Computed values

HSE06 run on C_Si near the 4H-SiC(11̄00)/SiO₂ interface, in 4H-SiC, 2.8 Å from interface 1, site coordinated by 4 C (remark: one site in one model; one charge is only metastable; this method missed its lab check; includes rebonding) finished: vertical transition level for charge -1 to 0 above the VBM of 4H-SiC = 1.98 eV, structural relaxation energy after vertical charging, q = -1 to q = 0 = 1.51 eV, ΔQ = (Σ m_i ΔR_i²)^½ between charge states 0 and -1 = 5.7 amu^½ Å